At the r2SCAN on r2SCAN+rVV10 geometries level, a surface Cu atom (bonded to 9 Cu, and to F of the adsorbate; 0.1 Å above the adsorbate-free surface's top heavy atom; one of 7 alike) beside the adsorbed product of the step MoF6 → MoF5* + F* on bare Cu(111) (coverage 1.14 per nm²) (remark: may be in another magnetic state; the product may have lower forms) shows a Cu Bader charge (ground state) of 0.20 e, a Bader atomic charge q(Cu) in the core-hole final state, hole charge counted of 0.70 e and a difference between the highest and lowest initial-state Cu 2p3/2 shifts of like atoms of 0.39 eV.
At the r2SCAN level, Zr on Hf's site next to interstitial Cu in monoclinic HfO2 (space group P21/c) (charge +3, atom: Cu with 4 O at 1.82 to 1.83 Å and 2 Hf at 2.58 Å, part of the defect) shows a net Bader charge on Cu in the ground state of 1.13 e.